Within r2SCAN+rVV10, the reaction Ru(EtCp)(dmpd) → C14H19Ru* + H* (by C-H scission; Ru(EtCp)(dmpd) = (2,4-dimethylpentadienyl)(ethylcyclopentadienyl)ruthenium) at a full inhibitor layer of pyridine (bound by pyridine → pyridine*; 2.5 per nm²), less one molecule per cell, on clean (0001) surface of ruthenium (1.57 nm² surface unit cell) (remark: not checked against measurements; an unconfirmed saddle) is found to have an E_TS relative to the separated reactants of -1.05 eV, an E_TS − E_IS, with the adsorbed state as initial state (IS) of 0.24 eV and a ΔE_TS = E_TS(with inhibitor) − E_TS(without inhibitor), best site on each surface of 0.60 eV. Within harmonic transition-state theory on r2SCAN+rVV10//rev-vdW-DF2, Ir(CH2CHCH2)* + O* -> Ir* + CH2CH(CH2)O* on iridium(111) (remark: the same calculation in rev-vdW-DF2 missed its lab check on barriers; the saddle is only one stage's, and another may be higher; DFT didn't follow the whole path) is found to have a log₁₀(k_1/s⁻¹), forward step, per site with θ = 1 for each adsorbed reactant, T = 200 °C of -6.2, a log₁₀(k_1/s⁻¹), forward step, per site with θ = 1 for each adsorbed reactant, T = 300 °C of -3.0, a log₁₀(k_1/s⁻¹), forward step, per site with θ = 1 for each adsorbed reactant, T = 400 °C of -0.8 and a common logarithm of the rate constant of the back reaction in s⁻¹ per site, at 300 °C and unit coverages of 7.6. the intrinsic stacking fault on (111) in a random diamond-cubic Si0.667Ge0.333 alloy (local composition same as the bulk alloy (unsegregated)) was studied in HSE06 on r2SCAN geometries (remark: the same calculation in r2SCAN missed its lab check), where its stacking fault energy equals 54.3 mJ/m². Within transition-state theory on ωB97M-V//r2SCAN+rVV10, the reaction F* + RuO4 → RuO4F* (bound by one of its O in the place of that F) on F-terminated amorphous SiO2 (4.1 F nm⁻²) (supercell area 1.45 nm², p_gas = 10 Pa) (remark: r2SCAN+rVV10 missed its lab check on sticking probabilities; its electronic state is in doubt; one patch of a glass that a learned potential made; the product can fall back, so it assumes a further step that takes 1 s; the product is barely a minimum; the saddle may be that of another motion; the slab has a lower form; with estimated vibrations) is found to have a log10 of the site-normalised net rate (s⁻¹) at 150 °C, parallel reactions not considered of -27.4, a log10 of the site-normalised net rate (s⁻¹) at 250 °C, parallel reactions not considered of -24.5, a log10 of the site-normalised net rate (s⁻¹) at 350 °C, parallel reactions not considered of -22.6 and a log10 of the site-normalised net rate (s⁻¹) at 450 °C, parallel reactions not considered of -21.2. Within r2SCAN+rVV10, non-polar orthorhombic (Pbcn) HfO2 with Sc on 6.25% of the cation sites, compensating vacancies on 1.56% of the O sites and uncompensated vacancies on 3.12% of the O sites (σ = 0, single SQS configuration, Hf30Sc2O61) is found to have an effective CN of Sc of 5.4, an average bond length of Sc of 2.081 Å, an effective CN of Hf of 5.6, an average bond length of Hf of 2.077 Å, an effective CN of O of 2.9 and an average bond length of O of 2.078 Å. Within GGA-PBEsol, randomly distributed substitutional Si on Mo sites in dimolybdenum nitride (Mo2N) in I4_1/amd (defect-to-lattice-site ratio 12.0:100, corresponding to 18% of the molybdenum positions) (remark: the perfect host distorts too; even the perfect host changes shape in PBEsol, so it may not keep this structure; a cell changed shape, which a film might not allow) is found to have a density ρ of 8.66 g/cc and a volume change relative to the perfect crystal with the same number of lattice sites (uncertainty at least 0.5 percentage points) of -2.4 %. Within TASK on r2SCAN geometries, Al-doped SiGe (F-43m, 7.3×10²⁰ cm⁻³, 3.12% of Ge sites substituted) (ordered alloy, periodically repeated neutral dopants, lattice constants fixed at the undoped r2SCAN values, no SOC) (remark: the same calculation in HSE06 missed its lab check) is found to have a Drude effective mass for an equal density of holes in the rigid bands of the undoped host of 0.293 m_e and an unscreened plasma frequency ħω_p (rigid-band model of the undoped host, same hole density) of 1.86 eV. Within HISS, interstitial molecular N2 in amorphous In-Ga-Zn-O with In:Ga:Zn of 1:3:2 (E_F = E_CBM, with respect to N2(g), site bordering a void, geometry at charge 0: N2 molecule, both N atoms without metal bonds) (remark: a learned potential made the glass; not checked against measurements; without dispersion; one site in one model) is found to have a charged-state formation energy (q = 0) of 1.03 eV. the gas-phase silylation Mo(CH2CHCH2)Cp(CO)2 + Si2H6 → Mo(SiH3)Cp(CO)2 + SiH3CH2CHCH2 was studied in PW6B95-D3(BJ)//ωB97X-D3(BJ) (remark: not checked against measurements), where its enthalpy of activation at 298 K (singlet pathway, from separated reactants) equals 174.6 kJ mol⁻¹. a P4mm BaTiO3(001) slab between two RuO2-terminated SrRuO3(001) electrodes held at the same potential (BaO-terminated film of 17 cation planes under -3% biaxial strain, cubic perovskite SrRuO3 electrodes coherently strained to the film, sharp interfaces, monodomain) was studied in spin-polarized r2SCAN+rVV10 on geometries relaxed without spin (remark: the same calculation in r2SCAN+rVV10 missed its lab check; sensitive to the k-mesh; sensitive to spin; carriers spilled into the film in r2SCAN+rVV10, so barriers and fields reflect a pinned band edge, not the interface; includes any change in the interface's bonding), where its electron barrier change ΔΦ_n upon polarization switching (away from the electrode minus toward it) equals 1.20 eV. pyridine adsorbed on hydroxylated rutile SnO2(110), with 4.7 terminal OH and 4.7 bridging OH per nm² (0.78 intact molecules per nm²) was studied in r2SCAN+rVV10, where its adsorbate net charge from Bader analysis equals 0.07 e and its E_vac(after adsorption) − E_vac(before adsorption) equals -0.37 eV. Within r2SCAN + Landauer transport, the Σ3 (55-1)/(117)[1-10] asymmetric tilt grain boundary in bcc W (remark: this method missed its lab check; may not be converged) is found to have an AR of 1.57 fΩ m², a 1 − T̄ for electrons incident from the (55-1) grain (T̄ = mean transmission probability) of 55.2 %, a 1 − T̄ for electrons incident from the (117) grain (T̄ = mean transmission probability) of 58.8 % and a conductance per area from the Landauer formula of 0.3623 ×10¹⁵ S/m². Within RPBE on r2SCAN geometries, Ta replacing Ti at the metal-centered coherent twin boundary (cations on the twin plane), (111), in titanium(III) nitride (TiN) in Fm-3m (remark: not checked against measurements) is found to have a segregation energy at the site closest to the fault plane (negative = bound) of -0.470 eV. The band of the Si-H stretch of SiH2 bonded to two Ge (4 modes per cell) at the reacting site before the step H* + H* → H2(g) (with both atoms from the first of two neighbouring top atoms that aren't dimerised (SiH-H and SiH-H); each site atom also has an outer H) on H-covered Ge(001)-2×1, with its top layer of Si (2.6 nm² supercell) was studied in rev-vdW-DF2, where its average bond length for the stretching mode equals 1.502 Å. Within GGA-PBEsol, Pca21-phase ZrO2 with yttrium on 6.25% of its cation sites, 1.56% of its O sites vacant to compensate and a further 1.56% vacant without compensation (zero stress, single Zr30Y2O62 SQS, homogeneous polarization switching via Pbcm, O ions crossing the cation planes) (remark: the same calculation in r2SCAN+rVV10 missed its lab check; real films switch at far lower fields) is found to have an intrinsic coercive field from the maximum slope of the switching path, forward of 15.1 MV/cm and a backward intrinsic coercive field (maximum-slope estimate from the switching path) of 13.9 MV/cm. Within PBEsol + non-self-consistent spin-orbit coupling on rescaled r2SCAN geometries, a suspended (101)-oriented film, 2.96 nm in thickness, of moly disilicide (MoSi2) in I4/mmm (30-atomic-layer slab, both surfaces Si-terminated, unrelaxed spacing of 0.99 Å to the subsurface Mo layer, T = 300 K, transport along [010]) (remark: not checked against measurements) is found to have a ballistic electrical conductance per unit width with a rigid -0.2 eV shift of the Fermi level of 11.7 G₀/nm, a ballistic electrical conductance per unit width with a rigid -0.1 eV shift of the Fermi level of 10.4 G₀/nm, a ballistic electrical conductance per unit width with a rigid +0.1 eV shift of the Fermi level of 9.02 G₀/nm and a ballistic electrical conductance per unit width with a rigid +0.2 eV shift of the Fermi level of 7.19 G₀/nm. Within r2SCAN-D4//ωB97X-D3(BJ), gaseous SnBr⁻ (triplet, anion of: tin monobromide) (remark: the singlet is spin-contaminated, so the true gap is probably about twice this) is found to have a ΔE(triplet → singlet) excluding zero-point energy of 0.20 eV. Within scalar-relativistic MP2, the isolated neutral S–I diatomic system (ΔE = E_pair − ΣE_atom, lowest electronic state identified) (remark: not checked against measurements; less sure, as one determinant describes the pair poorly) is found to have an interaction energy at a separation of 0.45 Å of 2061.5 eV. the intermediate in the aqueous cleavage of the Si-Si bond of Si(SiH3)2(OH)-SiH3 (a cluster model of silicon) by HF2⁻ with NH4⁺ (3 further explicit waters, etchant at 1 mol/L, its parts already together, associative path; at this point: adduct) was studied in B3LYP-D4/C-PCM, where its Si–Si_LG distance (LG: leaving group) equals 2.345 Å, its Si-F bond length (entering group) equals 2.046 Å and its entering group–reaction centre–leaving group bond angle equals 83 deg. Within RPBE + transition-state theory with r2SCAN vibrations, interstitial Al (Al_i) in Os2Al3 in I4/mmm (remark: the same calculation in r2SCAN missed its lab check on diffusion in compounds; a lower path may exist; uses lower magnetic states in which it wasn't relaxed) is found to have a log₁₀ of the defect's own diffusivity parallel to c (cm²/s, not multiplied by defect concentration) at 300 °C of -18.4. Random vacancies on the Al sublattice of zirconium trialuminide (Al3Zr) in Pm-3m (defect-to-lattice-site ratio 5.8:100, corresponding to 8% of the aluminum positions) was studied in r2SCAN on PBEsol geometries, where its rough proportion of the projected density of states (PDOS) at the Fermi energy due to zirconium equals 75 % and its rough proportion of the projected density of states (PDOS) at the Fermi energy due to aluminum equals 25 %. Within HSE06 on r2SCAN geometries, an O vacancy (charge +1; the missing O was bonded to 3 Ga; nearest metals Ga at 1.9 Å, Ga at 2.0 Å, Ga at 2.5 Å, In at 3.2 Å and Ga at 3.3 Å) in amorphous indium gallium oxide with an atomic In:Ga ratio of 1:2 (remark: not checked against measurements; a learned potential made the glass; it may ionize in a larger cell; this form is never the stable one in HSE06) is found to have an RMS field spread σ_B of the whole In, Ga and H EPR hyperfine pattern about its center of gravity of 114.9 mT, an rms EPR linewidth ΔB_rms (whole pattern, In, Ga and H hyperfine structure, top-contributing nucleus left out) of 19.3 mT and a fractional spin participation ratio in a supercell of approximately 180 atoms of 0.025. Within GGA-PBEsol, cobalt disilicide (CoSi2) in Fm-3m (C1 (fluorite) structure, fully relaxed tensile deformation in the [210] direction) (remark: past the first instability in r2SCAN) is found to have a σ_true at 27.5% tensile strain of 31.4 GPa, a σ_true at 30% tensile strain of 32.3 GPa, a σ_true at 32.5% tensile strain of 32.6 GPa, a σ_true at 35% tensile strain of 32.5 GPa and a σ_true at 37.5% tensile strain of 31.8 GPa. Cu replacing Ga (Cu_Ga) in gallium mononitride (GaN) (charge -1, spin 1/2, about Cs symmetry, nucleus: Ga with 4 N at 1.92 to 1.97 Å, 3.14 Å from the atom with the most spin) was studied in PBEsol on HSE06 geometries (remark: not a gapped ground state in this method), where its C_Q(⁶⁹Ga) equals -8.50 MHz and its ∫(ρ↑ − ρ↓) dV over the atom's Voronoi cell equals 0.003 electrons. Within binary-encounter-Bethe (BEB) theory on Hartree-Fock orbitals with an ωB97M-V threshold, gaseous Pd(allyl)(NH2) (name: (allyl)(amido)palladium) (remark: not checked against measurements; Hartree-Fock's electronic state may differ from DFT's) is found to have a total electron-impact ionization cross section at 8 eV of 0.0243 Å², a total electron-impact ionization cross section at 10 eV of 0.492 Å², a total electron-impact ionization cross section at 12 eV of 1.13 Å², a total electron-impact ionization cross section at 15 eV of 2.68 Å², a total electron-impact ionization cross section at 20 eV of 5.70 Å² and a total electron-impact ionization cross section at 30 eV of 10.2 Å². gaseous In(hfac) (name: (hexafluoroacetylacetonato)indium) was studied in ωB97X-D3(BJ), where its ZPE correction equals 1.820 eV. the reaction Rh(EtCp)(chd)* → Rh(cyclo[C(CHCH3)CHCHCHCH])(chd)* + H* on Rh(111) (chd: 1,3-cyclohexadiene) was studied in rev-vdW-DF2 (remark: this method missed its lab check), where its forward activation barrier from the adsorbed reactant equals 0.36 eV and its apparent activation energy relative to the gas-phase reactant equals -1.14 eV. Within scalar-relativistic r2SCAN, the isolated neutral N–Mn diatomic system (lowest electronic state found, unrestricted calculation) is found to have a net number of unpaired electrons at 0.4 Å of 0.00, a net number of unpaired electrons at 0.45 Å of 0.00, a net number of unpaired electrons at 0.5 Å of 2, a net number of unpaired electrons at 0.6 Å of 2, a net number of unpaired electrons at 0.7 Å of 2 and a net number of unpaired electrons at 0.8 Å of 2. An O atom (bonded to 4 Hf at 2.09 to 2.62 Å; 1.1 Å into the amorphous HfO2 from the interface) in a stack of a-HfO2-coated a-Al2O3 was studied in PBEsol ΔSCF on HSE06 geometries (remark: atoms' shifts narrowly missed their lab check; one small model of the interface), where its ΔBE(O 1s) vs. the amorphous HfO2 interior mean equals 0.63 eV, its initial-state (IS) term of the O 1s core-level shift (CLS) with the mean line inside the amorphous HfO2 taken as zero equals 0.54 eV and its O 1s final-state shift vs. the mean BE inside the a-HfO2 layer equals 0.09 eV. Within HSE06 on r2SCAN geometries, the Frank partial of interstitial type in BP in F-43m (Burgers vector 1/3⟨111⟩, line along ⟨110⟩, fault plane (111), lowest core structure found, dipole array with cores 16 Å apart) (remark: not checked against measurements; the cell has little or no gap, so it may not be converged) is found to have a total energy per unit length of dislocation line, E_core + E_el + E_SF, B/P core average of 2.260 eV/Å. a shorted capacitor of polar (Pca21) ZrO2 (001) between Si-ended CoSi2(001) electrodes (8 cation planes thick, fluorite-type CoSi2 strained to fit the film, abrupt single-domain model, polarization counted from cubic fluorite) was studied in r2SCAN+rVV10 (remark: the same calculation in HSE06 missed its lab check), where its electron Schottky barrier height with polarization pointing away from the interface equals 1.39 eV, its conduction-band offset from the electrode Fermi level (P toward the interface) equals 1.36 eV, its hole injection barrier at the electrode from which the polarization points away equals 2.99 eV and its hole barrier height for polarization directed toward the interface equals 3.02 eV. wurtzite-type Al0.75Sc0.25N with lanthanum substituted on 16.7% of the cation sites (biaxially strained (+1%) (0001) film, single Al28Sc12La8N48 SQS, coherent polarization reversal through the layered hexagonal phase) was studied in DFT-LDA (remark: the same calculation in r2SCAN+rVV10 missed its lab check; real films switch at far lower fields), where its intrinsic coercive field from the maximum slope of the switching path, forward equals 21.5 MV/cm and its backward intrinsic coercive field (maximum-slope estimate from the switching path) equals 28.8 MV/cm.